Simulation summary

NaYI4 (space group P2/c, #13) / DFT (r2SCAN) / shear modulus μ: 5 GPa / modulus of elasticity: 12 GPa